1. NbFeSb (F-43m), Co on Fe's site: a hydrogen-like model (on r2SCAN's band mass) (remark: a hydrogen-like estimate) dopant donor level below the conduction-band bottom 0.00 eV, defect's deepest level, from the nearer band edge 0.00 eV
2. FeSbSe (P21/c, #14), Co_Fe: r2SCAN, against HSE06's band edges dopant donor level below the conduction-band bottom 0.39 eV, defect's deepest level, from the nearer band edge 0.39 eV